Calculated properties

GGA-PBEsol gives the band of the symmetric P-H stretch of PH2 bonded to Si (one mode per cell) at the reacting site after the step PH3(g) → PH2* + H* (at two neighbouring top atoms (bare Si and bare Si)) on otherwise H-terminated Si(111) (cell covering 1.2 square nanometres) (remark: not checked against measurements; the product may have lower forms) an infrared intensity I⊥ (per cell, field perpendicular to the surface plane) of 1.9 km/mol. r2SCAN+rVV10 predicts that the band of the bend of CH bonded to two C and Hf (the 4th highest in wavenumber of 5 such; 6 modes per cell) at the reacting site after the step O-H* + Hf(MeCp)2Me(OMe) → O-Hf(MeCp)2(OMe)* + CH4 on alpha-cristobalite SiO2 (101) surface carrying 4.9 × 10¹⁴ single silanols/cm² (cell covering 1.6 square nanometres) (remark: not checked against measurements; the product may have lower forms) has an infrared intensity I⊥ (per cell, field perpendicular to the surface plane) of 35 km/mol.